Slack's formula on r²SCAN+rVV10's elastic constants run on CsCdAs [P6_3/mmc, no. 194] finished: lattice thermal conductivity estimated with the Slack equation at 300 K = 3.7 W/m-K
DFT-r2SCAN run on Fe4AlSi8 [P4/mmm, no. 123] finished: volumetric mass density = 4.73 g/cm^3, E_compound − E_competing phases = 87 meV per atom, E_coh per atom = 4.76 eV per atom, density of states at the Fermi energy = 0.19 per eV per atom
DFT-PBE run on DyNiC2 [Amm2, no. 38] (remark: 4f moments left out) finished: magnetization M = 0.00 μB per atom
DFT-HSE06 run on Gd2O2Te (gadolinium oxytelluride) [I4/mmm, no. 139] finished: calculated electronic band gap = 2.00 eV
DFT-r2SCAN run on K2Cu2Cd(CN)6 [C2/m] finished: heat of formation = 0.08 eV per atom
DFT-r2SCAN run on Li3Co2RuO6 [C2/m] finished: heat of formation = -1.61 eV per atom
DFT-r2SCAN run on Cs2Mn3S4 [C222, no. 21] finished: calculated lowest direct bandgap = 2.32 eV
DFT-r2SCAN run on TiFeCo4Ge2 [P4/mmm, no. 123] finished: average volume per atom = 11.9 Å^3/atom
DFT-PBE run on Co2CrCl7 [Cmcm, no. 63] finished: magnetization M = 0.00 μB per atom
DFT-r2SCAN run on LiRhB [Fddd, no. 70] finished: volumetric mass density = 5.61 g/cm^3, E_coh per atom = 4.84 eV per atom, density of states at the Fermi energy = 0.08 per eV per atom
DFT-r2SCAN run on TiBe2CN [P-3m1, no. 164] finished: average volume per atom = 7.9 Å^3/atom
DFT-r2SCAN run on EuRhSi [I4_1md, no. 109] finished: heat of formation = -0.80 eV per atom
DFT-HSE06 run on BeF2 [I4/mcm] finished: calculated electronic band gap = 10.53 eV
DFT-r2SCAN run on Sr2FeO3F [P4/nmm] finished: heat of formation = -2.88 eV per atom
DFT-r2SCAN run on MgPtAu4 [Cmmm, no. 65] finished: magnetization M = 0.00 μB per atom
DFT-r2SCAN run on RbSr2Nb3O10 [P4/mmm, no. 123] finished: magnetization M = 0.00 μB per atom